Simulation summary

Task: estimate the DFT (LDA) result for BN (space group P63/mmc) (started as NiAs type).
Answer: ΔE (vs. P63/mmc phase) 1678 meV/atom

Task: estimate the DFT-HSE06 result for SnCu (space group R-3m) (remark: doubtful: it includes the strain energy of another functional's geometry).
Answer: ΔE (vs. P63/mmc phase) 145.1 meV/atom

Task: estimate the PET-MAD-S 1.6 (machine-learned potential) result for AuSn (space group Fddd).
Answer: ΔE (vs. P63/mmc phase) 69.50 meV/atom